DFT results

At the hybrid DFT (HSE06) level, the (010) facet of AgCdInSe3 (Cm, monoclinic) (10.7 Å slab) shows a calculated minimum direct band gap of 1.813 eV.

At the DFT-PBEsol level, the (11-20) surface of CsScCdCl6 (P312) (10.0 Å film) shows a calculated minimum direct band gap of 3.263 eV.

At the HSE06+D3 level, a 2D slab of Hf2TiSe6 (P-31m, trigonal) (number of layers: 4) shows a calculated minimum direct band gap of 1.401 eV.

At the hybrid DFT (HSE06) level, the (110) surface of HfTiSe4 (Imma) (5.2 Å film) shows a calculated minimum direct band gap of 1.825 eV.

According to HISS, the (10-10) surface of ZrMoN2 (P31m) (15.1 Å film) has a calculated minimum direct band gap of 0.220 eV.

At the hybrid DFT (HSE06) level, the (110) facet of Cu2SnSSe2 (Cmc21, orthorhombic) (5.9 Å slab) shows a calculated minimum direct band gap of 1.541 eV.

At the r2SCAN+D3(BJ) level, the (001) facet of silver selenate (Fddd, orthorhombic) (15.7 Å slab) shows a calculated minimum direct band gap of 1.062 eV.

At the GW (G0W0 from PBEsol) level, the (11-20) facet of KBaSb (P63/mmc, hexagonal) (6.0 Å slab) shows a calculated minimum direct band gap of 0.883 eV.

At the hybrid DFT (HSE06) level, the (010) facet of CsCl2 (C2/m, monoclinic) (4.7 Å slab) shows a calculated minimum direct band gap of 3.507 eV.

At the r2SCAN-L level, a 2D slab of Ti2Sn3S4Se6 (Cm, monoclinic) (number of layers: 2) shows a calculated minimum direct band gap of 0.653 eV.

According to hybrid DFT (HSE06), CuSiAsS (R3m, rhombohedral) has a calculated minimum direct band gap of 1.307 eV and a harmonic average of the effective mass of holes over crystal directions of 0.373 m_0.

At the hybrid DFT (HSE06) level, the (001) facet of monoclinic zinc diarsenide (11.7 Å slab) shows a calculated minimum direct band gap of 0.757 eV. As measured, bulk ZnAs2 (P21/c) has a band gap of 0.9 eV (298 K).